Calculated properties

ilmenite-type MgO3Ti, uniaxial ε_[0001] = -4.5%, ε⊥ = 0
functional: SevenNet-l3i5+D3(BJ) (machine-learned potential)
strain energy Es: 17.26 meV/atom
applied uniaxial stress (σ > 0 for tension): -12.22 GPa